Compound & Case & Functional & Remark & Minimum eigenvalue of the total (electronic + ionic) dielectric tensor & Intermediate principal static relative permittivity & Maximum static dielectric eigenvalue ε_max \\
\hline
rutile TiO2 with 1 Ti replaced by Ge in a supercell of 8 formula units & film orientation: (001), biaxial strain: -2%, SG: C2/m, axes: ideal rutile cell, a ≤ b, T: 0 K, single domain, constant strain & PBEsol & the same calculation in r2SCAN+rVV10 missed its lab check; undoped rutile TiO2 comes out much too soft & 116 & 119 & 162 \\
magnesium-doped TiO2 anatase (1 Mg in place of titanium and 1 vacant oxygen site in 8 formula units) & most stable arrangement identified, unstressed, Cm (No. 8), ideal anatase frame with a ≤ b, mechanically clamped monodomain at 0 K & PBEsol & the same calculation in r2SCAN+rVV10 missed its lab check; the anatase cell is probably only metastable; the cell is polar, so this may be a frozen ferroelectric's response & 19.9 & 44.4 & 48.2 \\
rutile-type TiO2 with 1 Pb and 2 Ta substituted on the Ti sublattice per 8-formula-unit cell & minimum-energy arrangement among those tried, cell and ions relaxed to zero stress, Cm, a ≤ b along the undistorted rutile axes, single-domain state, fixed cell, 0 K & PBEsol & the same calculation in r2SCAN+rVV10 missed its lab check; the cell is polar, so this may be a frozen ferroelectric's response; undoped rutile TiO2 comes out much too soft & 16.5 & 39.7 & 42.6 \\
CaTiO3 in its perovskite form & (111) film at +2% biaxial strain, space group Pc, pseudocubic axes a ≤ b ≤ c, single domain at 0 K and fixed strain & r2SCAN+rVV10 with PBEsol's Born charges and ε∞ & this method missed its lab check; the cell is polar, so this may be a frozen ferroelectric's response; r2SCAN+rVV10 overestimates undoped CaTiO3's permittivity & 97.1 & 227 & 290 \\